When a (110) slab of Hf2Pt6Ta (Cmcm) is calculated with r²SCAN, the work function is 4.46 eV.
When a (110) slab of chalcopyrite copper aluminum selenide (I-42d) is calculated with r²SCAN, the surface energy is 0.47 J/m².
When Cu12S8Si3 (Fm-3m) is calculated with HSE06, the volume is 28.1 Å³ per atom.
When ordered In0.5Ga0.5S (R3m) (bands: hse06, direction: fastest, kelvin: 300, field: 100, length: 50, height: 0.8) is calculated with ensemble Monte Carlo (on r2SCAN's valleys corrected by HSE06, with an input set by hand) (remark: with an input chosen by hand), the maximum drift velocity of electrons is 1.24 10⁷ cm/s, the field at which electrons reach 90% of their maximum velocity is 50 kV/cm, the field at the electrons' peak velocity is 74 kV/cm, the fall of the electrons' velocity between the field of its maximum and twice that field is 30 %, the drift velocity of electrons at 100 kV/cm is 1.14 10⁷ cm/s and the mean energy of electrons at 100 kV/cm is 0.319 eV.